Computed values

[RPBE ΔSCF on r2SCAN+rVV10 geometries] clean Ru(0001), surface Ru atom (bonded to 9 Ru, and to Cl of the adsorbate; level with the adsorbate-free surface's top heavy atom; one of 6 alike) beside the adsorbed product of the step MoO2Cl* → MoO2* + Cl* (earlier: MoO2Cl2 dissociates at its bond to Cl), areal coverage of 0.99 per square nanometer (remark: its lab check passed, but had no case like this; the product may have lower forms): core-level Ru 3d5/2 binding energy (from the Fermi level, calibrated to one measured line) = 279.76 eV, core-level Ru 3d5/2 binding-energy shift (relative to the substrate's own line) = -0.24 eV